Calculated properties

r2SCAN meta-GGA run on coesite (silicon(IV) oxide) (space group C2/c, no. 15) finished: formation energy = -3.01 eV/atom [experiment: formation enthalpy = -216.4 kcal/mol (coesite)]
HSE06 hybrid DFT run on VSc3O6 (space group R-3, no. 148) finished: calculated smallest direct gap = 2.96 eV, theoretical density = 4.09 g/cm³, E_hull (compound itself excluded from the hull) = -1 meV/atom
r²SCAN+U run on FeLiSiO4 (space group Pc, no. 7) finished: shear modulus = 30 GPa, Young's modulus E = 78 GPa
r2SCAN meta-GGA run on CoNb2 (space group I4/mcm, no. 140), elements: metals finished: formation energy E_f of the most favorable swap defect between two different elements = 2.51 eV